Computed values

Calculations on FeTcO3 (P-1) with r²SCAN+U yield an energy of formation of -1.63 eV/atom.